NH$_{3}$* → NH$_{2}$* + H* on acac-precovered Ru(0001) (1.9 acac/nm²), 1.59 nm² cell, acac: acetylacetonate by RPBE//rev-vdW-DF2 (remark: the barrier may be too high, as the path starts above the reactants' lowest state; the clean surface's cell may differ in width) → difference in gas-referenced transition-state energy between the covered and clean surfaces (covered − clean) 0.34 eV
the reaction Rh(acac)3* → Rh(acac)2* + acac* on Rh(111) precovered with 3.8 NH per nm², 1.57 nm² cell, acac: acetylacetonate by r2SCAN+rVV10//rev-vdW-DF2 (remark: the same calculation in rev-vdW-DF2 missed its lab check on clean surfaces' barriers; the energy of spin polarization is rev-vdW-DF2's; only an estimate, as no saddle converged; the slab's lower magnetic state isn't used; the clean surface's value is doubtful) → difference in gas-referenced transition-state energy between the covered and clean surfaces (covered − clean) 1.56 eV
step N$_{2}$H$_{4}$* + Cl* → NH$_{2}$NH* + HCl* on Mo(110) with a preadsorbed Cl coverage of 5.3 nm⁻², 1.12 nm² cell by r2SCAN+rVV10//rev-vdW-DF2 (remark: the same calculation in rev-vdW-DF2 missed its lab check on clean surfaces' barriers; the layer rearranges into a higher form than its reference, and a lower one may exist; the clean surface's value is doubtful) → difference in gas-referenced transition-state energy between the covered and clean surfaces (covered − clean) 0.28 eV
HCl* → Cl* + H* on Cl-precovered Ir(111) (6.8 Cl atoms/nm²), 1.03 nm² cell by rev-vdW-DF2 (remark: this method missed its lab check on clean surfaces' barriers; it binds differently on the clean surface) → difference in gas-referenced transition-state energy between the covered and clean surfaces (covered − clean) 0.01 eV